Simulation summary

| Compound | Space group | Theory | Remark | Magnetic moment [μB/atom] |
|---|---|---|---|---|
| alpha-MnTe2O5 | - | r²SCAN+U | - | 0.00 |
| tetragonal Sr2Nb5O9 | P4/mmm | PBEsol | - | 0.00 |
| YZr3N | Pm-3m | r2SCAN | - | 0.00 |
| monoclinic Sc2Hf3N4 | C2/m | r2SCAN | - | 0.00 |
| CuPdSe2 | C2/m | r²SCAN+rVV10 | - | 0.00 |
| cubic antiperovskite Ca3PbO | - | r²SCAN+rVV10 | - | 0.00 |
| Ta2Ir | P42/mnm | r2SCAN | - | 0.00 |
| triclinic Sn(PO4)(OH) | P-1 | HSE06 | - | 0.00 |
| Sr8HfZr7O24 | P-1 | r²SCAN0 | - | 0.00 |
| orthorhombic TiWNi6 | Pmm2 | r2SCAN | - | 0.00 |
| orthorhombic BeCr2O4 | Pnma | r2SCAN | - | 0.00 |
| Pd7Ge | Fm-3m | r2SCAN | - | 0.00 |
| orthorhombic Y2TiN3 | Immm | r2SCAN | - | 0.00 |
| monoclinic Ti4N5 | C2/m | r2SCAN | - | 0.00 |
| cubic K2MnF6 | - | r²SCAN+U | the magnetic order is undecided | 0.00 |
| cubic PuRh3 | Pm-3m | r2SCAN | - | 0.00 |
| Ce3Cr2N6 | I4/mmm | r2SCAN | - | 0.00 |
| trigonal Ti3TaAl2C2 | P3m1 | r²SCAN+rVV10 | - | 0.00 |
| tetragonal PrPd2As2 | I4/mmm | r2SCAN | 4f moments left out | 0.00 |
| hexagonal Ta16C8SbAs7 | P-6m2 | r2SCAN | - | 0.00 |
| triclinic LaY35Mo6O72 | P1 | r2SCAN | - | 0.00 |
| triclinic Mn3FeS6 | P1 | r²SCAN+rVV10 | - | 0.00 |
| X2-Sc2SiO5 | - | r2SCAN | - | 0.00 |
| FeB-type LaSi | Pnma | r²SCAN+rVV10 | - | 0.00 |